Calculated properties

rhombohedral GeSi3 (space group R3m), +1% (0001) biaxial strain | DFT-LDA | atomic volume: 20.4 Å3/atom
rhombohedral InAl3P2As2 (space group R3m), -1.5% (0001) biaxial strain | DFT (PBEsol) | atomic volume: 22.4 Å3/atom
monoclinic K4AgAuBi2 (space group C2/m), -0.5% (100) biaxial strain | SevenNet-0 (machine-learned potential) | atomic volume: 35.8 Å3/atom
La2TaNbO8 (space group P2), -0.5% uniaxial strain along [001] | DFT (PBEsol) | atomic volume: 13.5 Å3/atom
monoclinic W3MoS4Te4 (space group Pm) | PBE+D3(BJ) | atomic volume: 21.3 Å3/atom
GaSiTaO6 (space group P42nm), at 7.5 GPa | SevenNet-0 (machine-learned potential) | atomic volume: 9.8 Å3/atom
cubic La2ScAlO6 (space group Fm-3m) | DFT (PBE) | atomic volume: 12.2 Å3/atom
monoclinic Cd2SbPTe6 (space group Cm) | PBE+D3(BJ) | atomic volume: 29.4 Å3/atom
orthorhombic AlB3N4 (space group Imm2), pressurized to 1.5 GPa | r2SCAN+D4 | atomic volume: 9.5 Å3/atom
Hf2WMo2C5 (space group R-3m), -1% biaxial strain in the (0001) plane | DFT (PBEsol) | atomic volume: 10.8 Å3/atom
ZrSi5C3Ge3 (space group Pm), at 16 GPa | revPBE | atomic volume: 13.7 Å3/atom
trigonal PbSi7C8 (space group P3m1), pressurized to 20 GPa | PET-OMat-S (machine-learned potential) | atomic volume: 10.4 Å3/atom